First-principles data

When RbInS2 (space group I-4m2) (on the lattice of KInS2) is calculated with mBJ, the calculated band gap is 3.04 eV.